DFT results

Q: What does transition-state theory on optB88-vdW//r2SCAN+rVV10 give for the reaction N-H* + SiMe3(NHSiMe3) → N-SiMe3* + SiMe3(NH2) (SiMe3(NHSiMe3) = hexamethyldisilazane) on amorphous Si3N4 with 4.3×10¹⁴ cm⁻² NH2 and 4.3×10¹⁴ cm⁻² NH (1.16 nm² cell, gas at 10 Pa) (remark: not checked against measurements; its edge-sharing tetrahedra may be unusually reactive; one patch of a glass that a learned potential made; the slab has a lower form)?
A: The EA (Arrhenius) for volatile product desorption at 250 °C is 0.84 eV and the log10 of the desorption rate constant of the gaseous product in s⁻¹ at 250 °C is 10.2.

Q: What does transition-state theory on optB88-vdW//r2SCAN+rVV10 give for the reaction O-H* + Ru(acac)2(CO)2 → O-Ru(acac)(CO)2* + Hacac (Ru(acac)2(CO)2 = bis(acetylacetonato)dicarbonylruthenium) at a full inhibitor layer of bis(dimethylamino)dimethylsilane (bound by SiMe2(NMe2)2 + H* → SiC4H12N* + C2H7N; 0.7 per nm²) on methylated amorphous SiO2 with 2.8 Si-CH3/nm² and 1.4 OH/nm² (model of SiOCH) (1.45 nm² cell, gas at 10 Pa) (remark: not checked against measurements; one patch of a glass that a learned potential made; the slab may have a lower form; with estimated vibrations)?
A: The EA (Arrhenius) for volatile product desorption at 250 °C is 1.30 eV and the log10 of the desorption rate constant of the gaseous product in s⁻¹ at 250 °C is 6.3.